First-principles data

The etch step (*O)SiF3 + MeOH(g) → *OH + SiF3(OCH3)(g) (MeOH breaking the last Si-O back bond; once the site has reacted with 2 HF) on amorphous SiO2 with a surface OH density of 4.1 nm⁻² (initial d(Si-F) = 1.56, 1.57, 1.57 Å and d(Si-O) = 1.60 Å at the reacting Si, 1.60 Å bond broken, cell area 1.45 nm²) was studied in HSE06-D3(BJ)//r2SCAN+rVV10 with a ωB97M-V cluster correction (remark: not checked against measurements; a better way to the gas may need less; one patch of a glass that a learned potential made; one site of one small amorphous model; the surface is metastable, as it has a lower form), where its desorption energy E_des of the volatile product equals 0.66 eV.